Computed values

1. 4H-SiC (space group P63mc), Au on Si's site, 4H polytype, charge 0, spin 3/2, on the hexagonal site of Si, about C3v symmetry, nucleus: Au with 4 C at 2.12 to 2.13 Å, part of the defect and with the most spin: PBEsol on HSE06 geometries N↑ − N↓ in the atom's Voronoi cell 0.592 electrons
2. ferroelectric orthorhombic hafnium(IV) oxide, pair made of a substitutional Y impurity at the Hf site and a substitutional Y impurity at the Hf site, charge -1, spin 1/2, about C1 symmetry, nucleus: Hf with 7 O at 2.05 to 2.21 Å, 2.15 Å from the atom with the most spin: PBEsol on HSE06 geometries (remark: this charge is never the stable one; the electron may be partly the host's own) N↑ − N↓ in the atom's Voronoi cell -0.011 electrons
3. hexagonal lanthanum sesquioxide, pair made of a substitutional Ge impurity at the La site and a substitutional F impurity at the O site, charge +1, spin 1/2, on the O site with 6 La at a mean 2.73 Å, about Cs symmetry, nucleus: La with 7 O at 2.34 to 2.70 Å, 3.48 Å from the atom with the most spin: PBEsol on HSE06 geometries (remark: this charge is never the stable one) N↑ − N↓ in the atom's Voronoi cell 0.007 electrons
4. hafnium zirconate (space group Pc), pair made of a substitutional Y impurity at the Hf site and a substitutional Al impurity at the Zr site, polar orthorhombic phase, Hf and Zr in alternate (001) planes, charge -1, spin 1/2, about C1 symmetry, nucleus: Y with 7 O at 2.14 to 2.43 Å, part of the defect, 2.43 Å from the atom with the most spin: r2SCAN on HSE06 geometries (remark: this charge is never the stable one) N↑ − N↓ in the atom's Voronoi cell -0.003 electrons
5. monoclinic zirconium(IV) oxide (space group P21/c), substitutional Ni impurity at the Zr site, charge +1, spin 1/2, about C1 symmetry, nucleus: Zr with 7 O at 2.03 to 2.47 Å, 2.47 Å from the atom with the most spin: r2SCAN on HSE06 geometries (remark: a lower, rearranged state exists) N↑ − N↓ in the atom's Voronoi cell -0.008 electrons
6. α-aluminum(III) oxide, pair made of an O interstitial and a substitutional Hf impurity at the Al site, charge 0, spin 1/2, about C1 symmetry, nucleus: Al with 7 O at 1.88 to 2.12 Å, 1.98 Å from the atom with the most spin: HSE06 hybrid DFT (remark: this charge is never the stable one) N↑ − N↓ in the atom's Voronoi cell -0.006 electrons, s contribution to the site's PAW-sphere spin magnetisation -0.003 electrons, Np↑ − Np↓ in the atom's PAW sphere -0.003 electrons
7. gallium monoarsenide, substitutional Co impurity at the Ga site, charge -1, spin 3/2, about Td symmetry, nucleus: Ga with 4 As at 2.45 to 2.46 Å, 6.94 Å from the atom with the most spin, mean of 12 alike: r2SCAN on HSE06 geometries N↑ − N↓ in the atom's Voronoi cell 0.000 electrons
8. zinc-blende SiGe, substitutional Fe impurity at the Si site, an ordered alloy, charge -2, spin 2, about Td symmetry, nucleus: Si with 4 Ge at 2.39 to 2.41 Å, 7.87 Å from the atom with the most spin, mean of 12 alike: r2SCAN on HSE06 geometries N↑ − N↓ in the atom's Voronoi cell 0.002 electrons
9. gallium monophosphide, pair made of a substitutional Te impurity at the P site and a substitutional Si impurity at the Ga site, charge +1, spin 1/2, about C3v symmetry, nucleus: Si with 3 P at 2.24 Å and 1 Te at 2.87 Å, part of the defect and with the most spin: HSE06 hybrid DFT (remark: this charge is never the stable one) N↑ − N↓ in the atom's Voronoi cell 0.411 electrons, s contribution to the site's PAW-sphere spin magnetisation 0.027 electrons, Np↑ − Np↓ in the atom's PAW sphere 0.135 electrons, d-orbital spin population in the atom's PAW sphere 0.007 electrons
10. zircon-type hafnium(IV) silicate, substitutional La impurity at the Hf site, charge +1, spin 1, about C1 symmetry, nucleus: Hf with 8 O at 2.04 to 2.29 Å, 2.08 Å from the atom with the most spin, mean of 2 alike: DD-PBE0 on HSE06 geometries (remark: the defect's images may have set the spin's place) N↑ − N↓ in the atom's Voronoi cell -0.013 electrons
11. germanium, P–vacancy pair, at the measured lattice, charge -2, spin 1/2, about Cs symmetry, nucleus: Ge with 4 Ge at 2.45 to 2.46 Å, 4.32 Å from the atom with the most spin, mean of 2 alike: DD-PBE0 on HSE06 geometries (remark: probably depends on the cell's size; sensitive to the k-mesh) N↑ − N↓ in the atom's Voronoi cell 0.016 electrons
12. β-Ga2O3 (space group C2/m), W on Ga's site, charge 0, spin 3/2, on the Ga site with 6 O at a mean 2.00 Å, about Cs symmetry, nucleus: W with 6 O at 2.07 to 2.14 Å, part of the defect and with the most spin: r2SCAN on HSE06 geometries N↑ − N↓ in the atom's Voronoi cell 2.226 electrons
13. elemental silicon, pair made of the Fe interstitial and a substitutional Au atom, charge -1, spin 2, about Cs symmetry, nucleus: Si with 4 Si at 2.33 to 2.43 Å and 1 Fe at 2.41 Å, 2.41 Å from the atom with the most spin, mean of 2 alike: DD-PBE0 on HSE06 geometries (remark: the ground state is unsure) N↑ − N↓ in the atom's Voronoi cell 0.070 electrons
14. alpha-quartz silicon(IV) oxide, pair made of the Cu interstitial and a substitutional Zr impurity at the Si site, charge +2, spin 1/2, about C1 symmetry, nucleus: Cu with 4 O at 1.88 to 2.28 Å, part of the defect and with the most spin: r2SCAN on HSE06 geometries N↑ − N↓ in the atom's Voronoi cell 0.694 electrons
15. aluminium nitride, pair made of a substitutional Li impurity at the Al site and a substitutional Hf impurity at the Al site, charge 0, spin 1/2, about C1 symmetry, nucleus: Hf with 5 N at 1.97 to 2.81 Å, part of the defect, 4.45 Å from the atom with the most spin: r2SCAN on HSE06 geometries N↑ − N↓ in the atom's Voronoi cell 0.002 electrons
16. indium monophosphide, pair made of a P-on-In antisite defect and a P-on-In antisite defect, charge +1, spin 1/2, about C1 symmetry, nucleus: In with 4 P at 2.54 to 2.59 Å, 6.42 Å from the atom with the most spin: DD-PBE0 on HSE06 geometries (remark: this charge is never the stable one) N↑ − N↓ in the atom's Voronoi cell 0.024 electrons
17. beta-trisilicon tetranitride, pair made of a substitutional Hf impurity at the Si site and a substitutional Al impurity at the Si site, charge 0, spin 1/2, about Cs symmetry, nucleus: Si with 4 N at 1.73 to 1.75 Å, 3.26 Å from the atom with the most spin, mean of 2 alike: DD-PBE0 on HSE06 geometries N↑ − N↓ in the atom's Voronoi cell -0.001 electrons